L11 PtCu, +0.8% biaxial strain in the (10-10) plane
functional: r2SCAN
cell parameter along the c axis: 12.91 Å
crystallographic density D_x: 15.59 g/cm^3
avg. NN distance r_NN: 2.663 Å
shortest Pt–neighbor distance in the first coordination shell: 2.663 Å
first-shell Pt bond distance (max.): 2.739 Å
out-of-plane strain ε_⊥ for the (10-10) orientation: -0.675 %
measured: unstrained PtCu (hongshiite, R-3m): density = 15.63 g/cm³; unstrained PtCu (L1_1 (rhombohedral, ordered), R-3m): a = 2.7, c = 12.9 Å

CrCo2Sn (Fm-3m, cubic), on the lattice of CrRh2Sn
functional: PBEsol
DOS near E_F (about ±0.2 eV): 0.830 states/eV per atom
mean magnitude of the group velocity on the Fermi surface: 1.762 10⁵ m/s
spin polarization P close to the Fermi level: 76.38 %
largest local magnetic moment (spin contribution): 2.493 μ_B

PbMgLa2O5 (Immm)
functional: TASK
m_e*: 0.54 m_0

Mo3Pt2Cu3 (R32, rhombohedral)
functional: WC
DOS near E_F (about ±0.2 eV): 0.548 states/eV per atom

Hf2C (P-3m1, trigonal)
functional: r2SCAN
mean atomic volume: 16.5 Å3/atom

Ti2FeCo2 (Immm, orthorhombic), +2% uniaxial strain along [001]
functional: PBEsol
total magnetic moment per atom: 0.30 μB per atom

BeZn5Se2Te4 (P3m1, trigonal)
functional: SCAN
theoretical minimum direct energy gap: 1.129 eV

PbCd2ZnSe4 (Cm, monoclinic)
functional: HSE06
mean atomic volume: 29.6 Å3/atom